{"formula": "O at an interstitial site in amorphous In-Ga-Zn oxide (In:Ga:Zn = 1:4:1 at. ratio)", "case": "site geometry at q = 0: peroxide, O(1)–Ga 1.96 Å, O(1)–In 2.28 Å, O(2)–Ga 1.97, 2.11 Å", "xc": "DD-PBE0", "remark": "a learned potential made the glass; not checked against measurements, and a related check on crystals missed; a single hole may be bound too weakly; one site in one model", "effective Hubbard correlation energy U of the defect [eV]": -1.37}
{"formula": "interstitial O2 molecule in 5:1:3 amorphous In-Ga-Zn oxide (ratio In:Ga:Zn)", "case": "at a site beside a void where it rests at charge 0 as a triplet O2 molecule, with O bonded to Zn at 2.47 Å, In at 2.64 Å, and O bonded to Zn at 2.40 Å", "xc": "HSE06 (relaxed in HSE06)", "remark": "a learned potential made the glass; not checked against measurements, and a related check on crystals missed; one site in one model; includes a lasting rearrangement of the glass", "effective Hubbard correlation energy U of the defect [eV]": 0.61}
{"formula": "N on O's site in amorphous In-Ga oxide (In:Ga = 1:5)", "case": "at an O site originally bonded to Ga at 1.83 Å, Ga at 1.85 Å, In at 2.13 Å", "xc": "HISS", "remark": "a learned potential made the glass; not checked against measurements, and a related check on crystals missed; a single hole may be bound too weakly; one site in one model", "effective Hubbard correlation energy U of the defect [eV]": 1.16}
{"formula": "N_O defect in amorphous InGaZnO4 with a low mass density of 4.75 g cm⁻³", "case": "former O site (originally 2 × Ga at 1.84/2.02 Å, 1 × In at 2.25 Å, 1 × Zn at 2.35 Å)", "xc": "HISS", "remark": "a learned potential made the glass; not checked against measurements, and a related check on crystals missed; a single hole may be bound too weakly; one site in one model", "effective Hubbard correlation energy U of the defect [eV]": 0.24}
{"formula": "an interstitial O2 molecule in amorphous In-Ga-Zn oxide (In:Ga:Zn = 3:1:1)", "case": "at a site beside a void where it rests at charge 0 as a triplet O2 molecule, with O bonded to no metal, and O bonded to no metal", "xc": "DD-PBE0", "remark": "a learned potential made the glass; not checked against measurements, and a related check on crystals missed; one site in one model; includes a lasting rearrangement of the glass", "effective Hubbard correlation energy U of the defect [eV]": -0.04}
{"formula": "missing O atom near the interface of an Al2O3 film on Al0.25Ga0.75N(0001)", "case": "Ga-face (0001) Al0.25Ga0.75N/a-Al2O3 interface 1, site 2.7 Å into the Al2O3, bonded to 4 Al", "xc": "HISS", "remark": "one site in one model; includes a wider rearrangement of the stack; not converged with the cell's size; a lower structure may be missing; the same calculation in HSE06 missed its lab check", "effective correlation energy U_eff at charge state +1 [eV]": -1.89}
{"formula": "near-interfacial H_i defect in an a-Hf0.5Zr0.5O2/a-SiO2 stack", "case": "z = 4.5 Å into a-Hf0.5Zr0.5O2 (z = 0 at interface 1), nearest bonded atoms 1 O at q = +2, 1 Hf and 1 Zr at q = -2", "xc": "HISS", "remark": "one site in one model; the H stays a proton, with its electrons on the stack's own atoms; the same calculation in HSE06 missed its lab check", "effective correlation energy U_eff at charge state +1 [eV]": 5.35}
{"formula": "interstitial H near the interface of SiO2 on Si0.75Ge0.25(001) strained to Si", "case": "6.8 Å into the Si0.75Ge0.25 from interface 2, bonded to 1 Ge + 1 Si at charge +1, bonded to 1 Si at charge -1", "xc": "TASK", "remark": "one site in one model; its depth differs with its charge; the same calculation in HSE06 missed its lab check", "effective correlation energy U_eff at charge state 0 [eV]": -0.21}
{"formula": "nitrogen substituting for oxygen in amorphous indium gallium oxide with In:Ga = 1:2", "case": "oxygen position formerly bound to one gallium (1.84 Å) and two indium atoms (2.11, 2.19 Å)", "xc": "DFT-HSE06", "remark": "a learned potential made the glass; not checked against measurements, and a related check on crystals missed; a single hole may be bound too weakly; one site in one model; includes a lasting rearrangement of the glass", "effective Hubbard correlation energy U of the defect [eV]": -0.27}
{"formula": "interstitial H near the interface of Al2O3 on As-terminated In0.5Ga0.5As(001)", "case": "As-terminated lower (001) surface of In0.5Ga0.5As adjoining Al2O3 (interface 2), 1.6 Å into In0.5Ga0.5As, attached to 1 As when the charge is +1 and 1 As when it is -1", "xc": "HISS", "remark": "one site in one model; its depth differs with its charge; the same calculation in HSE06 missed its lab check", "effective correlation energy U_eff at charge state 0 [eV]": -0.12}
{"formula": "near-interfacial H_i defect in an a-Al2O3/a-InGa3Zn2O8 stack", "case": "1.4 Å inside a-InGa3Zn2O8 from interface 2, coordinated by 1 O (q = +1) or 2 Ga (q = -1)", "xc": "HISS", "remark": "one site in one model; the same calculation in HSE06 missed its lab check", "effective correlation energy U_eff at charge state 0 [eV]": -3.25}
{"formula": "nitrogen substituting for oxygen in amorphous indium zinc oxide with In:Zn = 2:1", "case": "at an O site originally bonded to Zn at 1.87 Å, In at 2.04 Å, Zn at 2.05 Å", "xc": "DD-PBE0", "remark": "a learned potential made the glass; not checked against measurements, and a related check on crystals missed; a single hole may be bound too weakly; one site in one model", "effective Hubbard correlation energy U of the defect [eV]": 0.20}
{"formula": "an O vacancy near the interface of HfO2/SiO2 on Si(110)", "case": "1.5 Å into the amorphous HfO2 from interface 2, the first interface of SiO2 with HfO2, at a site bonded to 3 Hf", "xc": "HISS", "remark": "one site in one model; a lower structure may be missing; the same calculation in HSE06 missed its lab check", "effective correlation energy U_eff at charge state +1 [eV]": 0.64}
{"formula": "O vacancy near the interface of Hf0.5Zr0.5O2 on SiO2 on Si(001)", "case": "0.4 Å into the amorphous SiO2 from interface 3, the second interface of SiO2 with Hf0.5Zr0.5O2, at a site bonded to 1 Hf + 1 Si + 1 Zr", "xc": "DFT-HSE06", "remark": "one site in one model; not converged with the cell's size; this method missed its lab check", "effective correlation energy U_eff at charge state +1 [eV]": -2.10}
{"formula": "N on O's site in amorphous In-Ga-Zn oxide (In:Ga:Zn = 2:1:2)", "case": "at an O site originally bonded to Ga at 1.82 Å, In at 2.17 Å, In at 2.27 Å, In at 2.31 Å", "xc": "HISS", "remark": "a learned potential made the glass; not checked against measurements, and a related check on crystals missed; a single hole may be bound too weakly; one site in one model", "effective Hubbard correlation energy U of the defect [eV]": -0.25}
{"formula": "interstitial hydrogen close to the interface of Al2O3 with the (0001) face of 4H-SiC", "case": "5.2 Å into the 4H-SiC from interface 1, the Si face, (0001), of 4H-SiC against Al2O3, bonded to 1 C + 1 Si at charge +1, bonded to 4 Si at charge -1", "xc": "TASK", "remark": "one site in one model; the same calculation in HSE06 missed its lab check", "effective correlation energy U_eff at charge state 0 [eV]": -1.50}
{"formula": "O at an interstitial site in amorphous In-Ga oxide (In:Ga = 2:1 at. ratio)", "case": "at a site where it rests at charge 0 as a peroxide ion, with O bonded to Ga at 2.02 Å, Ga at 2.02 Å, In at 2.30 Å, and O bonded to In at 2.20 Å, In at 2.21 Å", "xc": "HSE06 (relaxed in HSE06)", "remark": "a learned potential made the glass; not checked against measurements, and a related check on crystals missed; one site in one model", "effective Hubbard correlation energy U of the defect [eV]": -0.91}
{"formula": "N on O's site in amorphous In-Ga-Zn oxide (In:Ga:Zn = 2:2:1)", "case": "at an O site originally bonded to Ga at 1.83 Å, Ga at 1.99 Å, In at 2.14 Å", "xc": "DFT-HSE06", "remark": "a learned potential made the glass; not checked against measurements, and a related check on crystals missed; a single hole may be bound too weakly; one site in one model", "effective Hubbard correlation energy U of the defect [eV]": 0.69}
{"formula": "O at an interstitial site in amorphous Ga-Zn oxide (Ga:Zn = 1:1 at. ratio)", "case": "site of a peroxide dumbbell at defect charge 0, one O lying 1.88 Å from Ga and 1.99 Å from Zn, its partner 1.98 and 1.98 Å from two Zn atoms", "xc": "DFT-r2SCAN", "remark": "a learned potential made the glass; not checked against measurements, and a related check on crystals missed; a single hole may be bound too weakly; one site in one model", "effective Hubbard correlation energy U of the defect [eV]": -0.34}
{"formula": "N on O's site in amorphous In-Ga-Zn oxide (In:Ga:Zn = 3:1:2)", "case": "at an O site originally bonded to Zn at 1.94 Å, Ga at 1.95 Å, Zn at 2.06 Å, In at 2.24 Å", "xc": "DFT-HSE06", "remark": "a learned potential made the glass; not checked against measurements, and a related check on crystals missed; a single hole may be bound too weakly; one site in one model; may include the glass's own relaxation", "effective Hubbard correlation energy U of the defect [eV]": -1.03}
{"formula": "an interstitial O2 molecule in amorphous In-Ga-Zn oxide (In:Ga:Zn = 1:3:2)", "case": "at a site beside a void where it rests at charge 0 as a triplet O2 molecule, with O bonded to no metal, and O bonded to no metal", "xc": "DFT-r2SCAN", "remark": "a learned potential made the glass; not checked against measurements, and a related check on crystals missed; one site in one model", "effective Hubbard correlation energy U of the defect [eV]": 0.25}
{"formula": "holes self-trapped as a peroxide in the +2 charge state in amorphous indium zinc oxide (In:Zn atomic ratio 5:1)", "case": "on atoms within a few Å of an O site at the top of the valence band, originally bonded to Zn at 1.97 Å, Zn at 1.98 Å, In at 2.18 Å, Zn at 2.19 Å, In at 2.61 Å", "xc": "DFT-HSE06", "remark": "a learned potential made the glass; not checked against measurements, and a related check on crystals missed; a single hole may be bound too weakly; one site in one model", "effective Hubbard correlation energy U of the defect [eV]": -0.91}
{"formula": "an O vacancy near the interface of amorphous HfO2 on amorphous SiO2", "case": "2.7 Å into the amorphous HfO2 from interface 1, at a site bonded to 3 Hf", "xc": "TASK", "remark": "one site in one model; includes a wider rearrangement of the stack; not converged with the cell's size; a lower structure may be missing; the same calculation in HSE06 missed its lab check", "effective correlation energy U_eff at charge state +1 [eV]": 0.06}
{"formula": "O-vacancy defect near the interface between SiO2 and Si(110)", "case": "2-coordinated site (all Si) in amorphous SiO2, 4.7 Å away from interface 2", "xc": "DFT-HSE06", "remark": "one site in one model; this method missed its lab check", "effective correlation energy U_eff at charge state +1 [eV]": -3.09}
{"formula": "interstitial H near the interface of amorphous Al2O3 on amorphous In3GaZn2O8", "case": "0.5 Å into the amorphous In3GaZn2O8 from interface 1, bonded to 1 O at charge +1, bonded to 1 Ga + 1 Zn at charge -1", "xc": "DFT-HSE06", "remark": "one site in one model; this method missed its lab check", "effective correlation energy U_eff at charge state 0 [eV]": -3.77}
{"formula": "interstitial hydrogen close to the interface between Al2O3 and GaN(0001)", "case": "in the GaN layer, 1.3 Å from its Ga-polar (0001) boundary with Al2O3 (interface 1), +1 state bonded to 1 N, -1 state to 1 Ga", "xc": "DFT-HSE06", "remark": "one site in one model; the H stays a proton, with its electrons on the stack's own atoms; its depth differs with its charge; this method missed its lab check", "effective correlation energy U_eff at charge state 0 [eV]": -0.98}
{"formula": "a Si vacancy near the interface of SiO2 on the polar faces of 4H-SiC", "case": "0.7 Å into the 4H-SiC from interface 1, the Si face, (0001), of 4H-SiC against SiO2, at a site bonded to 3 C + 1 O", "xc": "HISS", "remark": "one site in one model; includes a wider rearrangement of the stack; its rebonding leaves an atom further out short of a bond; not converged with the cell's size; a broken-symmetry spin state; the same calculation in HSE06 missed its lab check", "effective correlation energy U_eff at charge state -2 [eV]": 0.62}
{"formula": "vacant Si site near the interface between a pseudomorphic Si0.75Ge0.25 layer and its Si(001) substrate", "case": "z = 0.7 Å into Si0.75Ge0.25, with z = 0 at interface 1, site surrounded by 1 Ge and 3 Si nearest neighbours", "xc": "HISS", "remark": "one site in one model; the same calculation in HSE06 missed its lab check", "effective correlation energy U_eff at charge state +1 [eV]": 0.26, "effective correlation energy U_eff at charge state 0 [eV]": 0.50, "effective correlation energy U_eff at charge state -1 [eV]": 0.39}
{"formula": "interstitial hydrogen near the interface between Si3N4 and Si(001)", "case": "bonded to 1 Si (charge +1) or 1 Si (charge -1), 2.1 Å into Si from interface 1", "xc": "DFT-r2SCAN", "remark": "one site in one model; its depth differs with its charge; the same calculation in HSE06 missed its lab check", "effective correlation energy U_eff at charge state 0 [eV]": 0.73}
{"formula": "peroxide defect formed by hole self-trapping (charge state +2) in amorphous In-Ga-Zn-O (In:Ga:Zn = 2:1:3)", "case": "within a few Å of an O atom contributing to the VBM, initially fourfold coordinated by Zn (2.00, 2.00, 2.05 Å) and In (2.14 Å)", "xc": "HSE06 (relaxed in HSE06)", "remark": "a learned potential made the glass; not checked against measurements, and a related check on crystals missed; one site in one model", "effective Hubbard correlation energy U of the defect [eV]": -0.58}
{"formula": "interstitial H near the interface of amorphous Al2O3 on bixbyite In2O3(001)", "case": "4.9 Å into the amorphous Al2O3 from interface 2, bonded to 1 O at charge +1, bonded to 2 Al at charge -1", "xc": "HISS", "remark": "one site in one model; the same calculation in HSE06 missed its lab check", "effective correlation energy U_eff at charge state 0 [eV]": -3.12}
{"formula": "an interstitial O2 molecule in amorphous In-Ga-Zn oxide (In:Ga:Zn = 3:2:1)", "case": "at a site beside a void where it rests at charge 0 as a triplet O2 molecule, with O bonded to no metal, and O bonded to no metal", "xc": "HSE06 (relaxed in HSE06)", "remark": "a learned potential made the glass; not checked against measurements, and a related check on crystals missed; one site in one model; includes a lasting rearrangement of the glass", "effective Hubbard correlation energy U of the defect [eV]": -0.51}